DFT results

MnFePt2Ni4 [C222] | GGA-PBEsol | heat of formation -0.14 eV/atom
CsLiCdS2 (cesium lithium cadmium sulfide) [I-4m2] | GGA-PBEsol | heat of formation -1.10 eV/atom